## methyl-terminated amorphous SiO2 with residual OH (2.8 Si-CH3 and 1.4 OH per nm²), a model of SiOCH, MoF6 adsorbed, 1.45 nm² surface unit cell
r²SCAN+rVV10 results
remark: one patch of a glass that a learned potential made; the slab may have a lower form
change in the cell's dipole moment on adsorption (positive if its positive end points outward): -0.05 e Å
zero-point correction to the adsorption energy: 0.02 eV
harmonic entropy of adsorption (250 °C, 1 bar): -144 J/(mol K)